DFT results

Calculations on a neutral missing Pt atom in LaPtAu in Pmma, orthorhombic with DFT-r2SCAN yield a change of the net moment by a vacancy of 0.00 μB.

With DFT-r2SCAN, we obtain for a neutral missing Cd atom in CdAl3SiP5 in P21, monoclinic a change of the net moment by a vacancy of 2 μB.

Calculations on a neutral O vacancy in MgAl2O4 spinel in Fd-3m with DFT-PBEsol yield a change of the net moment by a vacancy of 0.00 μB.

With DFT-r2SCAN, we obtain for a neutral missing C atom in UTaC2 in Pnma, orthorhombic a change of the net moment by a vacancy of 0.48 μB.